[DFT-PBE] Li2Co3TaO8 (R-3m), -1% uniaxial strain along [0001]: directional harmonic mean hole mass ⟨1/m_h*⟩⁻¹ = 2.678 m_e
[PBE+U] Cu2TaNbO6 (R3) (remark: doubtful): directional harmonic mean hole mass ⟨1/m_h*⟩⁻¹ = 2.572 m_e
[LAK] MgZn2S2Se (P3m1): directional harmonic mean hole mass ⟨1/m_h*⟩⁻¹ = 0.443 m_e
[DFT-PBEsol] YInH6O6 (P-6) (remark: doubtful): directional harmonic mean hole mass ⟨1/m_h*⟩⁻¹ = 1.092 m_e
[DFT (LDA)] Al2PAs (Pmn2_1) (remark: doubtful): directional harmonic mean hole mass ⟨1/m_h*⟩⁻¹ = 0.445 m_e
[DFT-r2SCAN] PbSi3C4 (Cm): directional harmonic mean hole mass ⟨1/m_h*⟩⁻¹ = 0.615 m_e
[DFT (LDA)] PbMgSSe (P3m1): directional harmonic mean hole mass ⟨1/m_h*⟩⁻¹ = 0.568 m_e
[DFT-r2SCAN] AlSiGeTaO8 (I-4m2), -0.5% (001) biaxial strain (remark: doubtful): directional harmonic mean hole mass ⟨1/m_h*⟩⁻¹ = 1.437 m_e
[revTPSS] BAlN2 (P-4m2) (remark: doubtful): directional harmonic mean hole mass ⟨1/m_h*⟩⁻¹ = 0.694 m_e
[r²SCAN+rVV10] Pb2SnTiO6 (P4/mmm): directional harmonic mean hole mass ⟨1/m_h*⟩⁻¹ = 0.499 m_e
[DFT-PBE] YIn2Al2N5 (Cm), +2% uniaxial deformation along [010] (remark: doubtful): directional harmonic mean hole mass ⟨1/m_h*⟩⁻¹ = 2.604 m_e
[DFT-PBEsol] SnCO4 (C2/m) (remark: doubtful): directional harmonic mean hole mass ⟨1/m_h*⟩⁻¹ = 2.256 m_e
[DFT-r2SCAN] ScInGa2O6 (R3), +2.25% (0001) biaxial strain (remark: doubtful): directional harmonic mean hole mass ⟨1/m_h*⟩⁻¹ = 2.050 m_e
[optB86b-vdW] monoclinic HfO2 (P21/c), -1.5% biaxial strain in the (100) plane (remark: doubtful): directional harmonic mean hole mass ⟨1/m_h*⟩⁻¹ = 2.362 m_e
[DFT-r2SCAN] Ti3Pt3Ge2Si (C222): directional harmonic mean hole mass ⟨1/m_h*⟩⁻¹ = 0.636 m_e
[DFT-PBEsol] MgBeO2 (P3m1) (remark: doubtful): directional harmonic mean hole mass ⟨1/m_h*⟩⁻¹ = 1.264 m_e
[TASK] SrGa2As2 (P2_1/c): directional harmonic mean hole mass ⟨1/m_h*⟩⁻¹ = 0.707 m_e
[DFT-PBE] WMo3O12 (Pm): directional harmonic mean hole mass ⟨1/m_h*⟩⁻¹ = 1.760 m_e
[DFT-r2SCAN] YScSi2O7 (C2), +1.6% (100) biaxial strain (remark: doubtful): directional harmonic mean hole mass ⟨1/m_h*⟩⁻¹ = 3.176 m_e
[DFT (LDA)] Hf2SnSiO8 (I-4m2) (remark: doubtful): directional harmonic mean hole mass ⟨1/m_h*⟩⁻¹ = 4.180 m_e
[DFT-r2SCAN] Li2GeMoO6 (R-3), P = 2 GPa: directional harmonic mean hole mass ⟨1/m_h*⟩⁻¹ = 1.921 m_e
[MS2] SrSnO3 (strontium stannate) (R-3), in the unit cell of CdSnO3: directional harmonic mean hole mass ⟨1/m_h*⟩⁻¹ = 2.156 m_e
[DFT-PBE] GeSi5C6 (P31m), +1% (10-10) biaxial strain: directional harmonic mean hole mass ⟨1/m_h*⟩⁻¹ = 0.632 m_e, strain-induced change in total energy = 3.042 meV/atom, mean biaxial stress (tension positive) = 5.090 GPa
[DFT-PBEsol] CsPbBrCl2 (P4/mmm), +2.25% uniaxial strain along [001], other dimensions held: directional harmonic mean hole mass ⟨1/m_h*⟩⁻¹ = 0.175 m_e, strain-induced change in total energy = 2.718 meV/atom, tension-positive uniaxial stress = 1.066 GPa